Ta2W2Se7Te [Pm], neutral Se interstitial, 24-atom cell / HSE06 hybrid DFT / N(E) within ~0.4 eV of EF 0.244 states/eV per atom
PtRh2 [Pnma, orthorhombic], neutral Rh-site vacancy (V_{Rh}) (site 1 of 2), 24-atom supercell / HSE03 / N(E) within ~0.4 eV of EF 1.140 states/eV per atom
O4TaTi [Cmm2, orthorhombic], Zr incorporated on the Ti sublattice (Zr_{Ti}) (site 2 of 3), substituted fraction x = 1/6 / HSE06 hybrid DFT / N(E) within ~0.4 eV of EF 0.147 states/eV per atom / near-EF spin polarization 46.77 % / net spin magnetization integrated over the cell 6 μ_B / highest spin magnetic moment among all atomic sites 0.824 μ_B
ordered Hf0.5Ti0.5Zn [Fm-3m, cubic], neutral Hf-site vacancy (V_{Hf}), 32-atom supercell / DFT (PBEsol) / N(E) within ~0.4 eV of EF 0.799 states/eV per atom
Al3SnV12 [Fm-3, cubic] / HSE06 hybrid DFT / N(E) within ~0.4 eV of EF 0.892 states/eV per atom / largest normal-mode wavenumber at the simulation cell's Brillouin-zone center 405.6 1/cm
Ta8W [I4/mmm, tetragonal] / optPBE-vdW / N(E) within ~0.4 eV of EF 1.218 states/eV per atom
CrMo2N4V [P3m1, trigonal] / r2SCAN meta-GGA / N(E) within ~0.4 eV of EF 0.403 states/eV per atom
CuPd5Se8 [I-4m2, tetragonal], neutral Pd-site vacancy (V_{Pd}) (6-fold site), 28-atom supercell / DFT (PBEsol) / N(E) within ~0.4 eV of EF 0.539 states/eV per atom
BCrW [Immm, orthorhombic], neutral Cr-site vacancy (V_{Cr}), 30-atom supercell / DFT (PBEsol) / N(E) within ~0.4 eV of EF 0.539 states/eV per atom
omega-phase titanium / DFT (PBEsol) / N(E) within ~0.4 eV of EF 1.143 states/eV per atom
CuIrMg3Y3Zn [P3, trigonal], neutral antisite Mg on the Y sublattice (Mg_{Y}), 27-atom supercell / HISS / N(E) within ~0.4 eV of EF 0.585 states/eV per atom
Ag2Au5Zn5 [C2/m, monoclinic], neutral Au-site vacancy (V_{Au}) (next to 2 Ag, 3 Au and 7 Zn), 36-atom supercell / DFT (PBEsol) / N(E) within ~0.4 eV of EF 0.284 states/eV per atom
NbS5Te3W3 [P3m1, trigonal] / vdW-DF2 / N(E) within ~0.4 eV of EF 0.302 states/eV per atom
RuN2 [Pnnm], Br substituting for N, 1 in 16 / HSE06 hybrid DFT / N(E) within ~0.4 eV of EF 0.141 states/eV per atom
ordered CaIn2.5Ga0.5 [I4/mmm, tetragonal], Pb incorporated on the In sublattice (Pb_{In}) (next to 4 Ca, 2 Ga and 6 In), substituted fraction x = 1/20 / MVS / N(E) within ~0.4 eV of EF 0.429 states/eV per atom
CuSeY2 [R-3m, rhombohedral], neutral antisite Cu on the Y sublattice (Cu_{Y}), 28-atom supercell / HSE12s / N(E) within ~0.4 eV of EF 0.613 states/eV per atom